Computed values

AM05 predicts that a substitutional palladium impurity at the ruthenium site (next to 3 Al, 1 Co, 7 Cu and 3 Ru) in Al1 Co1 Cu4 Ru2 [R3m, #160] (sublattice concentration 1/8) has a density of states within about 0.4 eV of the Fermi level of 0.758 states/eV per atom, a spin polarisation near the Fermi level of -18.49 %, a net spin moment of the cell of 9.363 μB and a largest spin moment on one atom of 1.656 μB.
r²SCAN gives a neutral hafnium-site vacancy (14-fold site) in Co1 Hf3 [Cmcm, #63] (24-site supercell) a largest shift of a host atom of 0.143 Å.
rev-vdW-DF2 predicts that In1 S3 Si1 [C2/m, #12] (remark: doubtful) has a hole mass (harmonic mean over directions) of 1.179 m_e.
r²SCAN predicts that C1 Ge3 Si3 Sn1 [R3m, #160] has a formation energy of 0.19 eV/atom.
r²SCAN predicts that a substitutional antimony impurity at the niobium site in A15 Nb3Si [Pm-3n, #223] (sublattice concentration 1/24) has a density of states within about 0.4 eV of the Fermi level of 0.776 states/eV per atom.
r²SCAN+rVV10 gives the Cd1 Ge1 Li2 (110) surface [Fm-3m, #225] (thickness t = 4.5 Å) a density of states within about 0.2 eV of the Fermi level of 0.277 states/eV per atom.
r²SCAN predicts that neutral hydrogen at an interstitial site in Bi9 Ca1 La2 [P4/mmm, #123] (24-site supercell) has a largest shift of a host atom of 0.427 Å.
r²SCAN+D3(BJ) predicts that a sheet of TaSe2 [R-3m] (4 layers) has a density of states within about 0.2 eV of the Fermi level of 0.540 states/eV per atom.
PBEsol predicts that neutral lithium at an interstitial site in Ba2 Bi1 O6 Sc1 [R-3, #148] (30-atom simulation cell, with respect to the elemental phases) has a formation energy of 0.01 eV.
MS0 gives a substitutional tungsten impurity at the titanium site in cubic Laves phase TiCr2 (sublattice concentration 1/8) a density of states within about 0.4 eV of the Fermi level of 0.597 states/eV per atom.
PBEsol+DMFT predicts that the (100) surface of Fe2TlSe2 [I4/mmm] (7.2 Å film) has a largest lasting moment of a d shell in the paramagnet of 2.599 μB and a largest instantaneous moment of a d shell of 2.796 μB.
r²SCAN gives a substitutional manganese impurity at the vanadium site in Mg1 O4 V2 [I41/amd, #141] (sublattice concentration 1/8) (remark: not the ground state) a density of states within about 0.4 eV of the Fermi level of 0.285 states/eV per atom, a spin polarisation near the Fermi level of 99.74 %, a net spin moment of the cell of 18 μB and a largest spin moment on one atom of 3.844 μB.
HSE06 gives the ordered Cd0.8Zn0.2S0.8Te0.2 (010) surface [Imm2, #44] (thickness t = 8.3 Å) a calculated band gap of 1.74 eV.
mBEEF predicts that Cu substituting for Al (site 2 of 2) in Al4Zr2C5 [C2/m] (1 in 12) (remark: doubtful: it includes the strain energy of another functional's geometry) has a substitution energy of 3.32 eV.
DD-r²SCANH gives a neutral selenium antisite on the tellurium site (site 1 of 3) in Pb6 S1 Se2 Te3 [P3m1, #156] (36-site supercell) (remark: doubtful: the cells may differ in a second way, such as a distortion that only some of them made, so their differences needn't come from the stated change) a calculated widest gap near the Fermi level of 1.013 eV and a calculated gap between filled and empty levels of 1.013 eV.
r²SCAN predicts that a neutral Ta vacancy (site 1 of 2) in Ta3V2C5 [R-3m] (40-atom cell) has a mean outward shift of the defect site's first shell of neighbours of 0.027 Å and a largest shift of a host atom of 0.167 Å.
r²SCAN+D3(BJ) gives an isolated sheet of Hf1 Se2 Ta1 Te2 [P2/m, #10] (2L) a mean distance to the nearest neighbour of 2.681 Å, a height between the outermost atoms of 10.28 Å and a mean spacing of the layers of 6.600 Å.
HSE06 gives a substitutional boron impurity at the silicon site in Ba2 O4 Si1 [P21/m, #11] (sublattice concentration 1/8) a calculated widest gap near the Fermi level of 3.600 eV, a calculated gap between filled and empty levels of 1.889 eV, a net spin moment of the cell of 1 μB and a largest spin moment on one atom of 0.568 μB.
r²SCAN gives a neutral Hf vacancy in HfZr3Sb2P2 [P3m1] (32-atom cell) a mean outward shift of the defect site's first shell of neighbours of -0.022 Å and a largest shift of a host atom of 0.060 Å.
PBEsol gives In2Al2N3P [Cmm2] a calculated band gap of 0.00 eV.
r²SCAN predicts that B1 C2 Ga3 Ni9 [P-3m1, #164] has a density of 8.053 g/cm³, a mean distance to the nearest neighbour of 2.022 Å, a lattice constant a of 5.307 Å, a lattice constant c of 6.528 Å, a mean distance from C to its 6 nearest neighbours of 1.863 Å and a mean distance from B to its 6 nearest neighbours of 1.912 Å.
LDA predicts that a substitutional chromium impurity at the molybdenum site (next to 6 Mo, 4 Nb and 4 Ti) in Mo3 Nb1 Ti2 [C2, #5] (sublattice concentration 1/12) (remark: doubtful: it includes the strain energy of another functional's geometry) has a substitution energy of 0.52 eV.
PET-OMAD-S (machine-learned potential) gives C2 Ge1 V4 Zn1 [P-6m2, #187] an elastic constant C44 of 115.0 GPa, a Poisson's ratio (Hill average) of 0.259, a longitudinal speed of sound in a polycrystal of 6.679 km/s, a transverse speed of sound in a polycrystal of 3.811 km/s and an elastic Debye temperature of 558.0 K.
r²SCAN predicts that the (110) surface of Ti4MnRh3 [P4/mmm] (8.4 Å film) has a mean distance to the nearest neighbour of 2.517 Å, a distance between the film's outermost nuclei of 6.736 Å and a shortest distance between two atoms of 2.367 Å.